Formula & Space group & Functional & Energy of the trivalent state relative to the divalent state [eV per ion] & (V$_{divalent}$ − V$_{trivalent}$)/V$_{divalent}$ [%] \\
\hline
Eu$_{2}$Cu$_{3}$Ag$_{6}$In$_{8}$ & R$\bar{3}$m & r2SCAN+U & 1.1 & 2.8 \\